We ran DFT (PBEsol) on a half-Heusler PdSnZr(110) slab (6.7 Å slab) and found that its electron work function is 4.20 eV.
When a Ni₂Pt(100) slab (Immm, no. 71) (5.3 Å slab) is calculated with vdW-DF-C09, the electron work function is 4.59 eV.
We ran r2SCAN meta-GGA on an ordered TiSi₀.₅Ge₀.₅(010) slab (P6̄m2, no. 187) (7.0 Å slab) and found that its electron work function is 3.42 eV.
We ran WC on a fcc Al(311) slab (6.1 Å slab) and found that its electron work function is 4.22 eV. Experiment gives Al (α-Al, fcc, Fm-3m) a work function of 4.28 eV.